DFT results

- AlIn2P2Sb (space group Imm2): AM05 formation energy per atom -0.18 eV atom⁻¹
- WZrRuN3 (tungsten zirconium ruthenium nitride) (space group P-6): PET-OMat-S (machine-learned potential) formation energy per atom -0.21 eV atom⁻¹